First-principles data

- BaLaNO (Pmc21, orthorhombic), substitutional P on the N site, 12.5% P: HSE06 hybrid DFT a-axis lattice constant 4.254 angstrom, cell parameter along the b axis 7.385 angstrom, length of lattice vector c 6.216 angstrom, mean distance between the dopant and its 4 nearest neighbours 2.885 angstrom, change in cell volume per atom 2.905 %
- Ba3SrTaNbO9 (P3m1, trigonal): r2SCAN meta-GGA formation energy -3.27 eV atom⁻¹
- In2Al2PSb3 (Pm, monoclinic), substitutional Sn on the Sb site (site 1 of 3), 1 in 12: DFT (PBEsol) (remark: doubtful) energy of substitution 0.59 eV
- Ag2In2Sn(100) surface (P4/mbm, tetragonal), 8.2 Å film: MACE-MPA-0 (machine-learned potential) E_surf 0.52 J/m^2
- YCu3P2(001) surface (C2/m, monoclinic), 6.3 Å film: r2SCAN meta-GGA (remark: doubtful: it includes the strain energy of another functional's geometry) E_surf 0.94 J/m^2
- InAlSe3 (R3m, rhombohedral), isolated sheet, 1 layer: HSEsol (remark: doubtful) valence band maximum below the vacuum level 6.81 eV
- Hf4SSe7 (P3m1, trigonal): HSE06+D3(BJ) calculated max. energy gap near E_F 1.135 eV, calculated energy gap between occupied and unoccupied states 1.135 eV
- Sr3NiAl3Ge2 (P31m), neutral Al interstitial, 27-atom cell, from the pure elements: AM05 (remark: doubtful: it includes the strain energy of another functional's geometry) defect formation enthalpy ΔH_f 0.49 eV
- MgSi2O5(001) surface (Cmcm, orthorhombic), 14.4 Å film: r2SCAN meta-GGA conduction band minimum below the vacuum level 3.41 eV
- Sc2Bi2Sb2Te9 (Cm), sheet, 1 layer: MACE-MPA-0+D3(BJ) (machine-learned potential) cleavage energy E_cl 0.42 J/m^2
- BaIn2O4 (P21/m, monoclinic), substitutional Ga on the In site (site 1 of 2), 1 in 8: HSE06 hybrid DFT (remark: doubtful: it includes the strain energy of another functional's geometry) energy of substitution -0.26 eV
- Hf2TaPt9 (P4/mmm, tetragonal), neutral Pt-site vacancy (site 2 of 4), 24-atom cell, from the pure elements: r2SCAN+SOC (remark: doubtful: it includes the strain energy of another functional's geometry) defect formation enthalpy ΔH_f 1.89 eV